At the r2SCAN level, AuSbS2 in P-1, No. 2 shows an average electron effective mass of 0.38 m_e.